Simulation summary

Calculations on AgCu3Al3 intermetallic [No. 160] with PET-MAD-S 1.6 (machine-learned potential) yield a ΔH_f of 0.04 eV/atom.
Calculations on BaRhSbF [P4/nmm] with vdW-DF3-opt1 yield a computed bandgap of 0.00 eV.
Calculations on O2 S2 Sb4 Se1 Te1 [No. 8] with rev-vdW-DF2 yield a mean atomic volume of 23.7 A^3/atom.
With r²SCAN, we obtain for Y_La (site 2 of 2) in La3Co2Ni4 intermetallic [No. 12] (1 in 9) a lattice constant a of 10.71 Å, a b lattice parameter of 3.964 Å, a c lattice constant of 7.995 Å, a mean distance between the dopant and its 12 nearest neighbours of 3.036 Å and a ΔV_atom/V_atom of -1.201 %.
Calculations on Ag1 Bi2 Sb1 Te4 [No. 139] with r2SCAN+D3(BJ)-ATM (remark: doubtful: the cell and its end members may not have kept one structure) yield a mixing enthalpy with respect to I4/mmm AgSb3Te4 and I4/mmm AgBi3Te4 of 7.471 meV atom⁻¹.
With GGA-PBEsol, we obtain for V_O⁰ (next to 1 Pd) in potassium gadolinium palladium oxide (KGdPdO3) [No. 12] (36-atom cell) a maximum host-atom displacement Δr_max of 0.523 Å.
With r²SCAN, we obtain for a neutral Y vacancy (site 2 of 3) in Y5CN4 [R-3m] (30-atom cell) an average outward relaxation of the first-neighbor shell around the defect of 0.204 Å and a maximum host-atom displacement Δr_max of 0.221 Å.
With HSE, we obtain for Si_P in Al7 As6 P1 [No. 8] (1 in 5) an energy of substitution of 2.97 eV.
With vdW-DF2, we obtain for a (0 1 0)-oriented Ge2 Se2 Sn1 Te1 surface [No. 36] (9.1 Å film) a computed smallest valence-to-conduction band gap at the same k-point of 0.815 eV.
With PBEsol+DMFT, we obtain for a (100) thin film of Pt4Ni5 intermetallic (about 8 Å thick ({110} on the underlying cubic axes), with Fe for the outermost Ni) a maximum long-time d-shell magnetic moment in the paramagnetic phase of 2.885 μ_B and a maximum equal-time d-shell moment of 3.017 μ_B.
Calculations on Te_Mg in ilmenite-type magnesium metagermanate (1 in 8) with vdW-DF3-opt1 yield an energy of substitution of 8.78 eV.
Calculations on Bi_i⁰ in Bi2 Cs1 Mg4 Sb1 [No. 123] (32-atom cell) with r²SCAN (remark: doubtful) yield a net spin magnetisation per cell of 0.001 μ_B and a highest spin magnetic moment among all atomic sites of 0.000 μ_B.
With r2SCAN+SOC, we obtain for the (0 0 1) surface plane of bismuth gallium oxide (BiGaO3) [No. 54] (9.9 Å film) an E_vac − E_CBM of 2.84 eV.
With vdW-DF-cx, we obtain for a sheet of SrTl2O2 [R-3m] (2 layers) a cleaving energy of 0.38 J/m2.
With r²SCAN, we obtain for tungsten indium oxide (WInO4) [No. 65] a computed bandgap of 0.00 eV.
With TM, we obtain for a (1 0 0)-oriented Br2 Cl4 Cs2 Hf1 surface [No. 12] (19.1 Å film) an E_vac − E_CBM of 2.31 eV.
Calculations on Ti_Mn in MnCoNi2 intermetallic [No. 123] (1 in 8) with GGA-PBEsol yield an energy of substitution of -1.45 eV.
With HSE06+D3(BJ), we obtain for Nb2Mo3S7Se3 [Cm] a density of states N(E) averaged over approximately E_F ± 0.4 eV of 0.163 states/eV per atom.
With r²SCAN, we obtain for Ge5Si9C2 [Pmm2] a density of states N(E) averaged over approximately E_F ± 0.4 eV of 0.031 states/eV per atom.
With vdW-DF-cx, we obtain for the (010) surface of Sr2SiO4 [Fddd] (12.7 Å film) an E_vac − E_VBM of 4.50 eV.
Calculations on a freestanding sheet of As1 Co1 O4 [No. 12] (2 layers) with sX-LDA yield a computed smallest valence-to-conduction band gap at the same k-point of 5.266 eV.
With PET-OMat-S (machine-learned potential), we obtain for Ti3Cu2Ga [P4/mmm] a ΔH_f of -0.20 eV/atom.
With r²SCAN, we obtain for Ga_Zn in CaMgZn2Al2 intermetallic [No. 164] (1 in 12) an energy of substitution of -0.23 eV.
Calculations on indium aluminum arsenide (In5Al2As7) [No. 1] with r²SCAN yield a lattice constant a of 4.227 Å, a b lattice parameter of 7.319 Å and a c lattice constant of 12.68 Å.
With r²SCAN, we obtain for Pt_Pd (site 1 of 2) in α-NbPd3 (1 in 27) an energy of substitution of -0.44 eV.
With r²SCAN, we obtain for a neutral Ne interstitial in LiBaAlF6 [P312] (27-atom cell) a computed maximum bandgap in the neighbourhood of the Fermi energy of 8.035 eV and a computed highest occupied to lowest unoccupied eigenvalue gap of 8.035 eV.
With GGA-PBEsol, we obtain for the (11-20) surface of PtB [P-3m1] (9.2 Å film) a computed bandgap of 0.00 eV.
Calculations on the (0 1 0) surface plane of tungsten molybdenum vanadium oxide (W2MoVO8) [No. 65] (6.8 Å film) with r²SCAN (remark: doubtful) yield a nearest-neighbor distance averaged over all atoms of 1.926 Å, a geometric slab thickness excluding atomic radii of 6.821 Å and a minimum distance between any two atoms of 1.859 Å.
Calculations on a (1 0 0)-oriented N1 Si1 Zr3 surface [No. 63] (5.1 Å film) with r2SCAN+SOC yield a computed bandgap of 0.00 eV.
With r²SCAN, we obtain for rubidium manganese selenide (RbMnSe2) [No. 119] a density of states N(E) averaged over approximately E_F ± 0.4 eV of 0.462 states/eV per atom, a DOS spin polarization near E_F of 97.57 % and a highest spin magnetic moment among all atomic sites of 4.070 μ_B.
Calculations on V_O⁰ (next to 1 Mn, 1 Sb and 1 Sn) in Mn1 O8 Sb2 Sn1 [No. 65] (24-atom cell) with OFR2 (remark: not the ground state) yield a density of states N(E) averaged over approximately E_F ± 0.4 eV of 0.171 states/eV per atom, a DOS spin polarization near E_F of 55.12 %, a net spin magnetisation per cell of 9.464 μ_B and a highest spin magnetic moment among all atomic sites of 4.332 μ_B.
Calculations on the (1 1 0) surface plane of scandium indium aluminum nitride (Sc2InAlN4) [No. 99] (11.1 Å film) with HSE yield a computed smallest valence-to-conduction band gap at the same k-point of 1.985 eV.